DFT results

With DFT (LDA), we obtain for a neutral vacancy on the germanium sublattice (VGe) (next to 2 Ge and 2 Si) in ordered Si0.5Ge0.5 [P-4m2] (64-atom supercell) a largest atomic spin magnetic moment of 0.000 Bohr magnetons.
With DFT-HSE06, we obtain for BaCoO2 [P3121] a largest atomic spin magnetic moment of 2.553 Bohr magnetons.
With DFT (LDA), we obtain for a neutral Si-on-Ru antisite in LiTaRuSi [F-43m] (32-atom cell) a largest atomic spin magnetic moment of 0.000 Bohr magnetons.
With DFT-r2SCAN, we obtain for a neutral vacancy on the fluorine sublattice (VF) in Na3MoO3F3 [R3] (30-atom supercell) (remark: doubtful: the result may have an error that comes from the set-up or the analysis) a largest atomic spin magnetic moment of 0.346 Bohr magnetons.
Calculations on RbFeO6I [P312] with rMS-RPBEl yield a largest atomic spin magnetic moment of 1.706 Bohr magnetons.
With DFT-PBEsol, we obtain for a neutral vacancy on the antimony sublattice (VSb) (11-fold site) in Cs2Sb [Pnma] (48-atom supercell) (remark: doubtful: the result may have an error that comes from the set-up or the analysis) a largest atomic spin magnetic moment of 0.047 Bohr magnetons.
With DFT-PBEsol, we obtain for the (11-20) face of RbCrVCl6 [P312] (9.3 Å thick film) a largest atomic spin magnetic moment of 3.108 Bohr magnetons.
With r²SCAN+rVV10, we obtain for the (100) surface of WVO4 [Pmn21] (5.6 Å film) a largest atomic spin magnetic moment of 1.509 Bohr magnetons.
Calculations on CrHfCN [Cm] with mBEEF yield a largest atomic spin magnetic moment of 2.654 Bohr magnetons.
Calculations on the (110) face of Ag2Cu3F8 [C2/m] (5.1 Å thick film) with DFT-r2SCAN yield a largest atomic spin magnetic moment of 0.763 Bohr magnetons.
Calculations on silver substituting for strontium (AgSr) in strontium stannate [R-3c] (doped with 25% silver) with r²SCAN+D3(BJ)-ATM (remark: doubtful: the cells may differ in a second way, such as a distortion that only some of them made, so their differences needn't come from the stated change) yield a largest atomic spin magnetic moment of 0.368 Bohr magnetons.
Calculations on the (010) face of Sc2V2O7 [C2/m] (4.4 Å thick film) with DFT-PBEsol yield a largest atomic spin magnetic moment of 0.723 Bohr magnetons.
With DFT-r2SCAN, we obtain for a (110) thin film of Cs2TlVF6 (with a thickness of about 13 Å) a largest atomic spin magnetic moment of 1.635 Bohr magnetons.
With DFT-r2SCAN, we obtain for La3MnGaSe7 [P63] (remark: not the ground state) a largest atomic spin magnetic moment of 4.471 Bohr magnetons.
With DFT-HSE06, we obtain for phosphorus substituting for oxygen (PO) in molybdenum dioxide [Fm-3m] (1 out of 32) (remark: doubtful: the result may have an error that comes from the set-up or the analysis) a largest atomic spin magnetic moment of 1.403 Bohr magnetons.
With HISS, we obtain for the (11-20) face of potassium hexafluoroiridate(V) [R-3m] (15.2 Å thick film) a largest atomic spin magnetic moment of 1.177 Bohr magnetons.